First-principles data

crystal	symmetry	system	functional	remark	result
Ge	Fd-3m	Ga on Ge's site at the 90° Shockley partial, Burgers vector 1/6⟨112⟩, line along ⟨110⟩, glide plane (111), core structure: glide set, with the single-period reconstruction, one defect per 16.1 Å of line	HSE06 on r²SCAN geometries	not checked against measurements; an electronic state is unsure	ground-state charge of the core-segregated defect with EF at the middle of the band gap -1 e; ground-state charge of the defect in bulk material away from the dislocation, EF at the middle of the band gap -1 e
the reaction SiH3CH3* → CH3* + SiH3* on Si-terminated PtSi(011) (axes b < a < c) precovered with 15.8 Si per nm²	-	1.58 nm² cell	harmonic transition-state theory on r²SCAN+rVV10//rev-vdW-DF2	the same calculation in rev-vdW-DF2 missed its lab check on clean surfaces' barriers; the surface itself rearranges; the layer rearranges into a lower form than its reference; the search may have missed a lower arrangement of the layer	lg(k_rev/s⁻¹) at 300 °C, site-normalised, unit coverages -15.0
amorphous-phase InGaZnO4	-	one Kr atom, most favorable site in one cell, center to nearest glass atom 2.27 Å before insertion, shortest contact after insertion 2.65 Å for Kr–Zn, no thermal motion	r²SCAN+rVV10	a learned potential made the glass; bonds of the glass change	Kr Bader charge 0.02 e; largest atomic displacement u_max (glass atoms only) 1.11 Å; strain energy stored in the glass 0.83 eV
ordered In0.25Al0.75P	P-43m, no. 215	barium at the indium position, ordered alloy	HSE	a charge may not be stable; a further charge may be stable; not checked against measurements	highest stable charge state 1 e
cubic SrTiO3	Pm-3m	interstitial Ag	HSE	a lower state may be missing; less sure for a partly filled d or f shell; the host's gap is unsure; this method missed its lab check	E(+2/+3) - E_VBM 1.27 eV; E_CBM - E(+2/+3) 2.06 eV; E(+1/+2) - E_VBM 1.63 eV; E_CBM - E(+1/+2) 1.70 eV
wet-etch step in which aqueous H2O2 breaks the Ga-O bond of the Ga2O3 cluster model GaF2(H2O)-OGa(OH)2(H2O) while keeping its own O-O bond	-	pathway with the entering group first bound to the metal, at 1 M etchant with 3 more explicit waters	ωB97M-V/SMD//B3LYP-D4	this method missed its lab check; the metal has fewer neighbors than in many solids, so may react far more easily than its film; the metal may hold too few waters; ωB97M-V's barriers on metals are below measured ones; forms with a further bridge, which can be much lower, were left out	gas-phase electronic contribution to ΔG‡ at 25 °C 17.3 kJ mol⁻¹; continuum solvation contribution to ΔG‡ at 25 °C 22.5 kJ mol⁻¹; zero-point correction to the Gibbs free energy barrier at 25 °C -0.8 kJ mol⁻¹; thermal enthalpy contribution to ΔG‡ at 25 °C -3.8 kJ mol⁻¹; −TΔ‡S (25 °C) 8.6 kJ mol⁻¹
α-quartz SiO2	P3221	Re on Si's site, charge 0, spin 1/2, about C2 symmetry, nucleus: O with 2 Si at 1.61 to 1.62 Å, 3.47 Å from the atom with the most spin, mean of 2 alike	HSE	-	¹⁷O principal hyperfine coupling constant (smallest in magnitude) -0.19 MHz; ¹⁷O A-tensor eigenvalue of intermediate magnitude -0.27 MHz; largest-magnitude principal value of the ¹⁷O hyperfine tensor -1.11 MHz; core contribution to the ¹⁷O Fermi contact term 0.09 MHz
Si(100)-(2×1), with one H on each dimer atom	-	reaction Si-H* + SiH2(NEt2)2 → Si-NEt2* + SiH3(NEt2) (ligand's swap with surface hydrogen), 1.18 nm² cell	r²SCAN+rVV10	not checked against measurements	binding energy of the reactant to the surface (negative if bound) -0.64 eV; overall reaction energy ΔE (isolated reactants → isolated products) 0.09 eV; E(adsorbed products before desorption) − E(separated reactants) -0.38 eV; ΔE_des (gaseous product) 0.47 eV